DFT results

According to transition-state theory on r2SCAN on r2SCAN+rVV10 geometries, one Kr atom in amorphous Si3N4 (remark: not checked against measurements; a learned potential made the glass; uncertain by an order of magnitude or more; a real film may be far more permeable; in some cells a lower path may be missing) has a log10 of the permeation coefficient in mol/(m·s·Pa) (low-pressure limit, 25 °C, median of 5 cells) of -173.6, a log10 of the permeation coefficient in mol/(m·s·Pa) (low-pressure limit, 200 °C, median of 5 cells) of -114.9, a log10 of the permeation coefficient in mol/(m·s·Pa) (low-pressure limit, 400 °C, median of 5 cells) of -85.2 and a log10 of the permeation coefficient in mol/(m·s·Pa) (low-pressure limit, 900 °C, median of 5 cells) of -55.2.
At the transition-state theory on r2SCAN on r2SCAN+rVV10 geometries level, one He atom in amorphous SiO2 containing one OH for every six silicon atoms (simulated as Si36O75H6) (remark: not checked against measurements; the glass is a bond-switching model; uncertain by an order of magnitude or more; a real film may be far more permeable) shows a log10 of the permeation coefficient in mol/(m·s·Pa) (low-pressure limit, 25 °C, median of 5 cells) of -18.1, a log10 of the permeation coefficient in mol/(m·s·Pa) (low-pressure limit, 200 °C, median of 5 cells) of -16.3 and a log10 of the permeation coefficient in mol/(m·s·Pa) (low-pressure limit, 400 °C, median of 5 cells) of -15.4.
At the transition-state theory on r2SCAN+rVV10 level, one He atom in glassy phosphosilicate network of composition Si32P4O74 with 0.125 P atoms per Si (remark: not checked against measurements; the glass is a bond-switching model; uncertain by an order of magnitude or more; a real film may be far more permeable) shows a log10 of the permeation coefficient in mol/(m·s·Pa) (low-pressure limit, 25 °C, median of 5 cells) of -16.9, a log10 of the permeation coefficient in mol/(m·s·Pa) (low-pressure limit, 200 °C, median of 5 cells) of -15.5, a log10 of the permeation coefficient in mol/(m·s·Pa) (low-pressure limit, 400 °C, median of 5 cells) of -14.8 and a log10 of the permeation coefficient in mol/(m·s·Pa) (low-pressure limit, 900 °C, median of 5 cells) of -14.0.
According to transition-state theory on rev-vdW-DF2 on r2SCAN+rVV10 geometries, one CH4 molecule in organosilicate glass (SiCOH) in porous form (methyl:Si = 2:3, cell formula Si27C18O45H54) (remark: not checked against measurements; the glass is a bond-switching model; uncertain by an order of magnitude or more; a real film may be far more permeable; in some cells a lower path may be missing, or the top is approximate, as no saddle converged, or one of the path's saddles is unconfirmed, so the barrier may be too low, or the gas only turns or shifts at the saddle, or what the saddle joins is unconfirmed) has a log10 of the permeation coefficient in mol/(m·s·Pa) (low-pressure limit, 25 °C, median of 5 cells) of -12.2, a log10 of the permeation coefficient in mol/(m·s·Pa) (low-pressure limit, 200 °C, median of 5 cells) of -12.4 and a log10 of the permeation coefficient in mol/(m·s·Pa) (low-pressure limit, 400 °C, median of 5 cells) of -12.5.
At the transition-state theory on r2SCAN on r2SCAN+rVV10 geometries level, one CH4 molecule in amorphous phase of SiO2 (remark: not checked against measurements; a learned potential made the glass; uncertain by an order of magnitude or more; a real film may be far more permeable) shows a log10 of the permeation coefficient in mol/(m·s·Pa) (low-pressure limit, 25 °C, median of 5 cells) of -46.8, a log10 of the permeation coefficient in mol/(m·s·Pa) (low-pressure limit, 200 °C, median of 5 cells) of -35.1, a log10 of the permeation coefficient in mol/(m·s·Pa) (low-pressure limit, 400 °C, median of 5 cells) of -29.2 and a log10 of the permeation coefficient in mol/(m·s·Pa) (low-pressure limit, 900 °C, median of 5 cells) of -23.0.
According to transition-state theory on r2SCAN+rVV10, one H2 molecule in amorphous GeS2 (at one cell's bottleneck, centred 2.27 Å from the nearest atom of the undisturbed glass, closest contact H to S 2.56 Å) (remark: not checked against measurements; a learned potential made the glass; the top is approximate, as no saddle converged; uncertain by an order of magnitude or more; a real film may be far more permeable) has a log10 permeability coefficient (mol m⁻¹ s⁻¹ Pa⁻¹) for that cell at 25 °C, dilute gas of -18.9, a log10 permeability coefficient (mol m⁻¹ s⁻¹ Pa⁻¹) for that cell at 200 °C, dilute gas of -16.6 and a log10 permeability coefficient (mol m⁻¹ s⁻¹ Pa⁻¹) for that cell at 400 °C, dilute gas of -15.3.
According to transition-state theory on r2SCAN+rVV10, one HCl molecule in Si30C10O55H30 supercell representing OSG (SiCOH) with 1 terminal methyl per 3 Si (at the bottleneck in one periodic cell, closest contact 1.78 Å between H of the gas and H of the glass, opening centred 1.48 Å from the nearest atom of the undisturbed structure) (remark: not checked against measurements; the glass is a bond-switching model; the top is approximate, as no saddle converged; uncertain by an order of magnitude or more; a real film may be far more permeable) has a log10 permeability coefficient (mol m⁻¹ s⁻¹ Pa⁻¹) for that cell at 200 °C, dilute gas of -14.6 and a log10 permeability coefficient (mol m⁻¹ s⁻¹ Pa⁻¹) for that cell at 400 °C, dilute gas of -14.4.
At the transition-state theory on rev-vdW-DF2 on r2SCAN+rVV10 geometries level, one Kr atom in amorphous silicon oxycarbide with 9% C and no H (modelled as Si42C10O64) (remark: not checked against measurements; the glass is a bond-switching model; uncertain by an order of magnitude or more; a real film may be far more permeable) shows a log10 of the permeation coefficient in mol/(m·s·Pa) (low-pressure limit, 200 °C, median of 5 cells) of -30.5, a log10 of the permeation coefficient in mol/(m·s·Pa) (low-pressure limit, 400 °C, median of 5 cells) of -25.7 and a log10 of the permeation coefficient in mol/(m·s·Pa) (low-pressure limit, 900 °C, median of 5 cells) of -20.8.
According to transition-state theory on r2SCAN+rVV10, one triplet O2 molecule in a-SiN:H with 20 at.% H (Si44N62H26 model) (one cell's bottleneck, 7 Si/7 N ring, center 1.92 Å from nearest undisplaced glass atom, min. contact O–H 2.18 Å) (remark: not checked against measurements; the glass is a bond-switching model; the search can miss sites where the gas takes an electron or reacts; for the intact gas, which may also react with the glass; the gas is partly an ion, which semilocal DFT favours; uncertain by an order of magnitude or more; a real film may be far more permeable) has a log10 permeability coefficient (mol m⁻¹ s⁻¹ Pa⁻¹) for that cell at 25 °C, dilute gas of -53.0, a log10 permeability coefficient (mol m⁻¹ s⁻¹ Pa⁻¹) for that cell at 200 °C, dilute gas of -39.2 and a log10 permeability coefficient (mol m⁻¹ s⁻¹ Pa⁻¹) for that cell at 400 °C, dilute gas of -32.1.
At the transition-state theory on r2SCAN on r2SCAN+rVV10 geometries level, one Ne atom in amorphous SiOCN with 11% H (modelled as Si40O40N18C10H14) (remark: not checked against measurements; the glass is a bond-switching model; uncertain by an order of magnitude or more; a real film may be far more permeable; in some cells the top is approximate, as no saddle converged) shows a log10 of the permeation coefficient in mol/(m·s·Pa) (low-pressure limit, 25 °C, median of 5 cells) of -20.4, a log10 of the permeation coefficient in mol/(m·s·Pa) (low-pressure limit, 200 °C, median of 5 cells) of -17.9 and a log10 of the permeation coefficient in mol/(m·s·Pa) (low-pressure limit, 400 °C, median of 5 cells) of -16.6.
According to transition-state theory on rev-vdW-DF2 on r2SCAN+rVV10 geometries, one triplet O2 molecule in amorphous phase of Si2N2O (remark: not checked against measurements; a learned potential made the glass; the search can miss sites where the gas takes an electron or reacts; for the intact gas, which may also react with the glass; uncertain by an order of magnitude or more; a real film may be far more permeable; in some cells the gas is partly an ion, which semilocal DFT favours, or the gas reacts beyond the saddle, or another electronic state may be lower, or some of the gas's spin passes to the glass) has a log10 of the permeation coefficient in mol/(m·s·Pa) (low-pressure limit, 25 °C, median of 5 cells) of -71.3, a log10 of the permeation coefficient in mol/(m·s·Pa) (low-pressure limit, 200 °C, median of 5 cells) of -50.8, a log10 of the permeation coefficient in mol/(m·s·Pa) (low-pressure limit, 400 °C, median of 5 cells) of -40.4 and a log10 of the permeation coefficient in mol/(m·s·Pa) (low-pressure limit, 900 °C, median of 5 cells) of -29.7.
According to transition-state theory on r2SCAN+rVV10, one NH3 molecule in BPSG oxide with atomic ratios B/Si = 3/14 and P/Si = 2/14 (simulation cell Si28B6P4O75) (single-cell bottleneck in a ring containing 9 silicon, 1 phosphorus and 10 oxygen atoms, center-to-nearest-atom distance 2.12 Å in the pristine glass, closest approach 1.93 Å between H and O) (remark: not checked against measurements; the glass is a bond-switching model; may hold only below about 10^-1 Pa; a lower path may be missing; uncertain by an order of magnitude or more; a real film may be far more permeable) has a log10 permeability coefficient (mol m⁻¹ s⁻¹ Pa⁻¹) for that cell at 25 °C, dilute gas of -26.8.